Computed values

Sc₄GeS₃ (I4/mmm, No. 139) was studied in r2SCAN, where its average interband ε_2 from 800 to 2500 nm equals 5.9, its average C_abs/V of a small sphere in water (λ = 700–1350 nm) equals 15.5 μm² per μm³ and its average C_abs/V of a small sphere in water (λ = 400–700 nm) equals 18.8 μm² per μm³. Sc₃SbSe₂ (P3̄m1, No. 164) was studied in r2SCAN, where its average interband ε_2 from 800 to 2500 nm equals 14.6, its average C_abs/V of a small sphere in water (λ = 700–1350 nm) equals 13.6 μm² per μm³ and its average C_abs/V of a small sphere in water (λ = 400–700 nm) equals 20.6 μm² per μm³. Within r2SCAN+rVV10, Sc₄SbTe₄ (C2/m, No. 12) is found to have an average interband ε_2 from 800 to 2500 nm of 4.2, an average C_abs/V of a small sphere in water (λ = 700–1350 nm) of 3.8 μm² per μm³ and an average C_abs/V of a small sphere in water (λ = 400–700 nm) of 12.0 μm² per μm³. Sc₅Si₆ (Cmmm, No. 65) was studied in r2SCAN, where its average interband ε_2 from 800 to 2500 nm equals 27.9, its average C_abs/V of a small sphere in water (λ = 700–1350 nm) equals 5.5 μm² per μm³ and its average C_abs/V of a small sphere in water (λ = 400–700 nm) equals 14.5 μm² per μm³. Within r2SCAN, Fe3Al8 (C2/c) is found to have an average interband ε_2 from 800 to 2500 nm of 22.4, an average C_abs/V of a small sphere in water (λ = 700–1350 nm) of 3.5 μm² per μm³ and an average C_abs/V of a small sphere in water (λ = 400–700 nm) of 8.5 μm² per μm³. Ca3Pt4Zn7 (C2/m) was studied in r2SCAN, where its average interband ε_2 from 800 to 2500 nm equals 50.0, its average C_abs/V of a small sphere in water (λ = 700–1350 nm) equals 3.6 μm² per μm³ and its average C_abs/V of a small sphere in water (λ = 400–700 nm) equals 22.4 μm² per μm³. β-TiCu₃ was studied in r2SCAN, where its average interband ε_2 from 800 to 2500 nm equals 32.0, its average C_abs/V of a small sphere in water (λ = 700–1350 nm) equals 5.3 μm² per μm³ and its average C_abs/V of a small sphere in water (λ = 400–700 nm) equals 15.0 μm² per μm³. Within r2SCAN, Ba₂CuGa (R3m, No. 160) is found to have an average interband ε_2 from 800 to 2500 nm of 35.2, an average C_abs/V of a small sphere in water (λ = 700–1350 nm) of 6.3 μm² per μm³ and an average C_abs/V of a small sphere in water (λ = 400–700 nm) of 44.7 μm² per μm³. Within r2SCAN, AcHg₂ (P6/mmm, No. 191) is found to have an average interband ε_2 from 800 to 2500 nm of 32.5, an average C_abs/V of a small sphere in water (λ = 700–1350 nm) of 5.5 μm² per μm³ and an average C_abs/V of a small sphere in water (λ = 400–700 nm) of 19.9 μm² per μm³. MnPt₂ (I4₁/amd, No. 141) was studied in r2SCAN, where its average interband ε_2 from 800 to 2500 nm equals 57.2, its average C_abs/V of a small sphere in water (λ = 700–1350 nm) equals 3.5 μm² per μm³ and its average C_abs/V of a small sphere in water (λ = 400–700 nm) equals 11.2 μm² per μm³. Within r2SCAN, VCrB₄ (P6/mmm, No. 191) is found to have an average interband ε_2 from 800 to 2500 nm of 48.9, an average C_abs/V of a small sphere in water (λ = 700–1350 nm) of 4.1 μm² per μm³ and an average C_abs/V of a small sphere in water (λ = 400–700 nm) of 15.7 μm² per μm³. Within r2SCAN, Nb₅Rh (Cmmm, No. 65) is found to have an average interband ε_2 from 800 to 2500 nm of 67.4, an average C_abs/V of a small sphere in water (λ = 700–1350 nm) of 2.6 μm² per μm³ and an average C_abs/V of a small sphere in water (λ = 400–700 nm) of 12.1 μm² per μm³. Within r2SCAN, TmPd₂Si (Pnma, No. 62) is found to have an average interband ε_2 from 800 to 2500 nm of 30.9, an average C_abs/V of a small sphere in water (λ = 700–1350 nm) of 5.0 μm² per μm³ and an average C_abs/V of a small sphere in water (λ = 400–700 nm) of 17.0 μm² per μm³. Within r2SCAN, Ta₄CN₃ (Pm3̄m, No. 221) is found to have an average interband ε_2 from 800 to 2500 nm of 35.9, an average C_abs/V of a small sphere in water (λ = 700–1350 nm) of 0.8 μm² per μm³ and an average C_abs/V of a small sphere in water (λ = 400–700 nm) of 15.8 μm² per μm³. Y₂In (P6₃/mmc, No. 194) was studied in r2SCAN, where its average interband ε_2 from 800 to 2500 nm equals 23.7, its average C_abs/V of a small sphere in water (λ = 700–1350 nm) equals 5.65 μm² per μm³ and its average C_abs/V of a small sphere in water (λ = 400–700 nm) equals 18.4 μm² per μm³. ordered In₀.₅Ga₀.₅Bi (P4̄m2, No. 115) was studied in r2SCAN+rVV10, where its average interband ε_2 from 800 to 2500 nm equals 43.1, its average C_abs/V of a small sphere in water (λ = 700–1350 nm) equals 2.76 μm² per μm³ and its average C_abs/V of a small sphere in water (λ = 400–700 nm) equals 10.8 μm² per μm³. Within r2SCAN, ZrTi₂N (P6₃/mmc, No. 194) is found to have an average interband ε_2 from 800 to 2500 nm of 37.8, an average C_abs/V of a small sphere in water (λ = 700–1350 nm) of 5.06 μm² per μm³ and an average C_abs/V of a small sphere in water (λ = 400–700 nm) of 12.7 μm² per μm³. C14 MgCo₂ was studied in r2SCAN, where its average interband ε_2 from 800 to 2500 nm equals 34.1, its average C_abs/V of a small sphere in water (λ = 700–1350 nm) equals 4.4 μm² per μm³ and its average C_abs/V of a small sphere in water (λ = 400–700 nm) equals 18.0 μm² per μm³. Sc₅TaC₄ (C2/m, No. 12) was studied in r2SCAN, where its average interband ε_2 from 800 to 2500 nm equals 22.5, its average C_abs/V of a small sphere in water (λ = 700–1350 nm) equals 5.8 μm² per μm³ and its average C_abs/V of a small sphere in water (λ = 400–700 nm) equals 20.3 μm² per μm³. Within r2SCAN, Ti₄Mn₃Pt (Pmmm, No. 47) is found to have an average interband ε_2 from 800 to 2500 nm of 37.2, an average C_abs/V of a small sphere in water (λ = 700–1350 nm) of 4.0 μm² per μm³ and an average C_abs/V of a small sphere in water (λ = 400–700 nm) of 9.9 μm² per μm³. D03 Ta₃W was studied in r2SCAN, where its average interband ε_2 from 800 to 2500 nm equals 8.4, its average C_abs/V of a small sphere in water (λ = 700–1350 nm) equals 6.1 μm² per μm³ and its average C_abs/V of a small sphere in water (λ = 400–700 nm) equals 14.7 μm² per μm³. Within r2SCAN+rVV10, TaVC (P2/m, No. 10) is found to have an average interband ε_2 from 800 to 2500 nm of 38.6, an average C_abs/V of a small sphere in water (λ = 700–1350 nm) of 4.9 μm² per μm³ and an average C_abs/V of a small sphere in water (λ = 400–700 nm) of 12.1 μm² per μm³. HfZr2Ge2 (P4/mbm) was studied in r2SCAN, where its average interband ε_2 from 800 to 2500 nm equals 28.5, its average C_abs/V of a small sphere in water (λ = 700–1350 nm) equals 6.1 μm² per μm³ and its average C_abs/V of a small sphere in water (λ = 400–700 nm) equals 13.3 μm² per μm³. La₆FeSn₂ (Fm3̄m, No. 225) was studied in r2SCAN, where its average interband ε_2 from 800 to 2500 nm equals 33.8, its average C_abs/V of a small sphere in water (λ = 700–1350 nm) equals 5.9 μm² per μm³ and its average C_abs/V of a small sphere in water (λ = 400–700 nm) equals 12.5 μm² per μm³. beta-MoB (Cmcm) was studied in r2SCAN, where its average interband ε_2 from 800 to 2500 nm equals 37.3, its average C_abs/V of a small sphere in water (λ = 700–1350 nm) equals 3.5 μm² per μm³ and its average C_abs/V of a small sphere in water (λ = 400–700 nm) equals 16.3 μm² per μm³. Within r2SCAN, Ti2Si (I4/mcm) is found to have an average interband ε_2 from 800 to 2500 nm of 34.7, an average C_abs/V of a small sphere in water (λ = 700–1350 nm) of 4.9 μm² per μm³ and an average C_abs/V of a small sphere in water (λ = 400–700 nm) of 14.6 μm² per μm³. Within r2SCAN, Ta2Ni9Cu (P4/mmm) is found to have an average interband ε_2 from 800 to 2500 nm of 45.3, an average C_abs/V of a small sphere in water (λ = 700–1350 nm) of 2.5 μm² per μm³ and an average C_abs/V of a small sphere in water (λ = 400–700 nm) of 9.4 μm² per μm³. Fe₄Al₃Si (P4/mmm, No. 123) was studied in r2SCAN, where its average interband ε_2 from 800 to 2500 nm equals 37.2, its average C_abs/V of a small sphere in water (λ = 700–1350 nm) equals 6.7 μm² per μm³ and its average C_abs/V of a small sphere in water (λ = 400–700 nm) equals 15.7 μm² per μm³. YCu₂Si₂ (I4/mmm, No. 139) was studied in r2SCAN, where its average interband ε_2 from 800 to 2500 nm equals 19.6, its average C_abs/V of a small sphere in water (λ = 700–1350 nm) equals 6.3 μm² per μm³ and its average C_abs/V of a small sphere in water (λ = 400–700 nm) equals 14.9 μm² per μm³. Ti₆CN (P3̄1c, No. 163) was studied in r2SCAN, where its average interband ε_2 from 800 to 2500 nm equals 36.0, its average C_abs/V of a small sphere in water (λ = 700–1350 nm) equals 4.7 μm² per μm³ and its average C_abs/V of a small sphere in water (λ = 400–700 nm) equals 16.1 μm² per μm³. Within r2SCAN, Ni₈Pd₃As₄ (Fm3̄m, No. 225) is found to have an average interband ε_2 from 800 to 2500 nm of 51.2, an average C_abs/V of a small sphere in water (λ = 700–1350 nm) of 4.3 μm² per μm³ and an average C_abs/V of a small sphere in water (λ = 400–700 nm) of 17.4 μm² per μm³.